{"formula": "bare rutile TiO2(110)", "case": "ordered monolayer of the carboxylic acid C7H5F9O2 (R-COOH → RCOO* + H*, R = 1H,1H,2H,2H-perfluorohexyl, H* on a surface anion), 3.49 molecules per nm², 2 per cell", "xc": "rev-vdW-DF2", "remark": "sensitive to the slab's thickness; protons moved, so the layer isn't quite the equation's product", "no. of gauche bonds in tails [per cell]": 1, "mean number of adsorbate–substrate bonds [per molecule]": 1.5, "avg. bond length, adsorbate O to substrate Ti [angstrom]": 2.12}